DFT results

Si-rich a-SiN:H with 13 at.% H (Si52N56H16 model), reaction Si-H + NH3 → Si-NH2 + H2 of one molecule with one Si-H bond, at one 1.48 Å bond picked as typical, with the attacked Si bonded to H at 1.48, N at 1.75, N at 1.76 and Si at 2.25 Å, and the leaving H to 1 Si; r²SCAN+rVV10 (remark: this method missed its lab check on reaction energies; the glass is a bond-switching model); ΔG_r (byproduct removed to the gas phase, T = 25 °C, p_i = 1 bar for every gas): -0.28 eV; ΔG_r (byproduct removed to the gas phase, T = 400 °C, p_i = 1 bar for every gas): -0.16 eV; ΔG_r (byproduct removed to the gas phase, T = 900 °C, p_i = 1 bar for every gas): -0.07 eV
amorphous SiBCN containing 8 atomic percent hydrogen (modeled as Si28B24N54C8H10), reaction Si-N + CH3OH → Si-OCH3 + H-N of one molecule with one Si-N bond, one representative bond, d(Si–N) = 1.79 Å, forming ∠Si–N–Si = 114° and 132°, attacked Si bound to 4 N, leaving N to 3 Si; r²SCAN+rVV10 (remark: this method missed its lab check on reaction energies; the glass is a bond-switching model; other bonds change too; this glass's gap and easiest reactions may be those of defects; the attacked bond doesn't fully break); Gibbs free energy of reaction at 25 °C with each gas at 1 bar: 2.39 eV; Gibbs free energy of reaction at 400 °C with each gas at 1 bar: 3.16 eV; Gibbs free energy of reaction at 900 °C with each gas at 1 bar: 4.14 eV